Simulation summary

r2SCAN+rVV10 gives neutral W_Te (site 2 of 2) in hexagonal Mo1 Se2 Te4 W2 (space group #187) (36-atom host supercell) (remark: doubtful: the moment doesn't fit the electron count, so bands are partly filled on this k-mesh) a net spin moment of the cell of 0.594 μB and a largest spin moment on one atom of 0.146 μB.
vdW-DF3-opt1 predicts that monoclinic Bi1 Ca2 F1 (space group #14) has a hole mass (harmonic mean over directions) of 0.250 m_e.